Simulation summary

Crystal; Symmetry; System; Method; Remark; Result
mitrofanovite Pt3Te4; R-3m; Ru substituting for Pt (next to 6 Te), 1 in 12; r²SCAN; -; energy of substitution 0.95 eV
Ga₂SiTe; I-42d; -; r²SCAN; doubtful; electron effective mass m* 0.17 m_e
Ta2VO6; Cm; -; HSE06; -; maximum spin magnetic moment on a single atom 2.513 μ_B
BaSrPd₂Pb₆; Amm2; -; PBEsol; -; formation energy from the elements -0.44 eV per atom
YPdGa2; Cmcm; (010) surface, 10.0 Å film; HSE06; -; vacuum work function 3.30 eV
MnCO3; P2/c; neutral Mn vacancy, 40-atom cell; LC-ωPBE; "not the ground state; doubtful"; theoretical largest spacing between adjacent energy levels near the Fermi level 5.165 eV
CsNa₂SbSe₄; I-42m; -; HSE06; -; "cell parameter a 7.694 angstrom; c-axis length 9.316 angstrom"
SnSeTe; -; Fe-for-Sn substitution in a sheet, 1 in 8; r²SCAN+rVV10; -; "cell parameter a 3.938 angstrom; thickness t measured between outermost atomic centres 10.29 angstrom; average distance from the dopant site to its 6 nearest neighbors 2.519 angstrom; relative change in area per atom -1.232 %"
YbMgGe; Pnma; neutral Mg antisite on the Ge site, 24-atom cell, from the pure elements; LAK; doubtful: it includes the strain energy of another functional's geometry; E_f 3.01 eV
Y₃RuO₇; C222₁; Rh-for-Ru substitution, 1 in 4; r²SCAN; "not the ground state; doubtful"; net spin magnetization integrated over the cell 9 μ_B
ScHf₃Te₈; C2/m; neutral Sc self-interstitial, 24-atom cell; r²SCAN+D3(BJ); -; displacement d_max of the most displaced host atom 0.131 angstrom
Zn₆S₃Se₂Te; P3m1; -; B1WC; -; "theoretical largest spacing between adjacent energy levels near the Fermi level 1.197 eV; theoretical energy of the lowest unoccupied state relative to the highest occupied state 1.197 eV"
WHf₂S₆; P-31m; -; r²SCAN; -; electronic density of states near the Fermi level (within about 0.4 eV) 0.545 states/eV per atom
ZrTiAs₂; P-3m1; (11-20) surface, 3.7 Å film; LDA; -; theoretical band gap 0.00 eV
rock-salt TiC; Fm-3m; Nb substituting for Ti, 1 in 27; vdW-DF; -; electronic density of states near the Fermi level (within about 0.4 eV) 0.166 states/eV per atom
LiBa₂ReN₄; P2₁/m; Tc-for-Re substitution, 1 in 4; r²SCAN; doubtful: two programs disagree under PBEsol; energy of substitution 0.87 eV
Mg2MnI6; P-31m; -; r²SCAN; doubtful; electron effective mass m* 1.41 m_e
Ti₄RuNi₃Si₄; Pm; Bi-for-Si substitution (site 4 of 4), 1 in 8; PBEsol; -; energy of substitution 2.53 eV
Hf₄SeS; P-6m2; P-for-S substitution, 1 in 4; HSE06; -; electronic density of states near the Fermi level (within about 0.4 eV) 0.255 states/eV per atom
BaSrGe₂N₄; I-4; -; MACE-MPA-0 (machine-learned potential); -; atomic volume 15.4 Å^3/atom
RhTe₆Cl₃; R-3c; neutral Te-site vacancy, 40-atom cell; r²SCAN+D3(BJ); -; "mean outward relaxation of the nearest neighbours around the defect -0.269 angstrom; displacement d_max of the most displaced host atom 0.878 angstrom"
CaAu₆Ge₂; P4/mmm; Zn-for-Au substitution (12-fold site), 1 in 24; r²SCAN; -; energy of substitution -0.37 eV
KRhSe₂; P-3m1; (10-10) surface, 13.2 Å film; r²SCAN; -; surface energy 0.50 J m⁻²
GaAl₃BAs₅; R3m; (11-20) surface, 7.8 Å film; r²SCAN+D4; -; E_vac − E_CBM 4.17 eV